Computed values

monoclinic zirconium oxide (space group P21/c, No. 14), (Sc_Zr–Sc_Zr) defect complex, charge -1, spin 1/2, about C1 symmetry, nucleus: Zr with 7 O at 2.05 to 2.24 Å, 2.24 Å from the atom with the most spin
functional: PBEsol on HSE06 geometries
remark: this charge is never the stable one; the isotropic part is numerically unsure by about 3 MHz; the isotropic part lacks core polarization
a_iso(⁹¹Zr): 7.62 MHz

ordered Hf0.5Zr0.5O2 (space group Pc, No. 7), (Si_Hf–O_i) defect complex, polar orthorhombic phase, Hf and Zr in alternate (001) planes, charge -1, spin 1/2, about C1 symmetry, nucleus: Zr with 8 O at 2.10 to 2.39 Å, 2.14 Å from the atom with the most spin
functional: PBEsol on HSE06 geometries
remark: this charge is never the stable one; the isotropic part is numerically unsure by about 3 MHz; the isotropic part lacks core polarization
a_iso(⁹¹Zr): 10.3 MHz